At the HSE06 under pressure (with r2SCAN's cells and pressures) level, rhombohedral CdBaS$_{2}$ (space group R$\bar{3}$m, no. 166) shows a HSE06 hydrostatic gap deformation potential ∂E$_{g}$/∂ln V of -4.14 eV and a HSE06 minimum direct gap deformation potential dE_g^dir/d ln V of -5.22 eV. At the HSE06 under pressure (with r2SCAN+rVV10's cells and pressures) level, hexagonal NaKSeS (space group P6$_{3}$mc, no. 186) shows a HSE06 hydrostatic gap deformation potential ∂E$_{g}$/∂ln V of -0.07 eV and a HSE06 minimum direct gap deformation potential dE_g^dir/d ln V of -0.07 eV. According to HSE06, on r2SCAN's cells, orthorhombic AgRbF$_{2}$ (space group Cmcm, no. 63) has a HSE06 hydrostatic gap deformation potential ∂E$_{g}$/∂ln V of 2.52 eV and a pressure derivative of the HSE06 energy gap of -84.2 meV per GPa. According to HSE06 under pressure (with r2SCAN+rVV10's cells and pressures), rhombohedral Na$_{2}$K$_{3}$Se$_{4}$I (space group R$\bar{3}$m, no. 166) has a HSE06 hydrostatic gap deformation potential ∂E$_{g}$/∂ln V of -0.06 eV and a HSE06 minimum direct gap deformation potential dE_g^dir/d ln V of -0.06 eV. At the HSE06, on r2SCAN's cells level, CaAl2Se4 (space group P4/nbm) shows a HSE06 hydrostatic gap deformation potential ∂E$_{g}$/∂ln V of 0.97 eV and a pressure derivative of the HSE06 energy gap of -26.9 meV per GPa. At the HSE06 under pressure (with r2SCAN+rVV10's cells and pressures) level, tetragonal BaCsSb (space group P4/nmm, no. 129) shows a HSE06 hydrostatic gap deformation potential ∂E$_{g}$/∂ln V of -2.55 eV and a HSE06 minimum direct gap deformation potential dE_g^dir/d ln V of -2.47 eV.